First-principles data

* Ga2GeTe4, freestanding sheet: DFT (PBEsol) workfunction 4.88 eV
* CuO2Sn, freestanding sheet, +2% uniaxial strain along the shortest lattice vector: DFT (r2SCAN) (remark: doubtful) workfunction 5.30 eV